Sc2Se3 (space group C2/m), electrons / r²SCAN + spin-orbit coupling (remark: The undoped crystal's own electrons and holes change the coefficient by 10 μV/K or more up to 10¹⁸ per cm³ at 900 K, and the second set's often at heavier doping and lower temperature too. Those values hang on the gap, and on giving electrons and holes the same relaxation time. r2SCAN usually makes a gap too narrow. HSE06 gives these bands a gap of 1.24 eV) / thermoelectric power (TEP) at 900 K with doping of 1e+18 per cubic centimetre -364 μV K⁻¹ / thermoelectric power (TEP) at 900 K with doping of 1e+19 per cubic centimetre -457 μV K⁻¹ / thermoelectric power (TEP) at 900 K with doping of 1e+20 per cubic centimetre -269 μV K⁻¹ / thermoelectric power (TEP) at 900 K with doping of 1e+21 per cubic centimetre -100 μV K⁻¹
BaSeS2 (space group P-421m, no. 113) / r²SCAN+rVV10 / average phonon frequency of the Ba atoms 83 cm⁻¹ / average phonon frequency of the Se atoms 147 cm⁻¹ / average phonon frequency of the S atoms 215 cm⁻¹